SevenNet-l3i5 (machine-learned potential) predicts that Zn<sub>4</sub>Se<sub>3</sub>O (space group P-43m) has an atomic volume of 20.4 Å³ per atom.

PET-MAD-S 1.6 (machine-learned potential) predicts that Sn2GeSi (space group Pmm2) has an atomic volume of 28.0 Å³ per atom.

DFT-PBE predicts that Ta<sub>11</sub>V<sub>2</sub>Co<sub>13</sub> intermetallic (space group R-3m) has an atomic volume of 13.7 Å³ per atom.

SevenNet-0 (machine-learned potential) predicts that strontium tin lead oxide (Sr<sub>6</sub>SnPbO<sub>2</sub>) (space group Fm-3m) has an atomic volume of 28.2 Å³ per atom.

DFT-r2SCAN gives TaNbCN (space group R3m) an atomic volume of 11.1 Å³ per atom.

PET-MAD-S 1.6 (machine-learned potential) predicts that CuPt-ordered In<sub>0.5</sub>Ga<sub>0.5</sub>Sb (space group R3m) has an atomic volume of 32.0 Å³ per atom.

DFT-PBE predicts that Y<sub>4</sub>Bi<sub>2</sub>NbSbO<sub>14</sub> (space group C2/m) has an atomic volume of 14.1 Å³ per atom.

DFT-PBE predicts that NbSF<sub>2</sub> (space group P4/mmm) has an atomic volume of 20.1 Å³ per atom.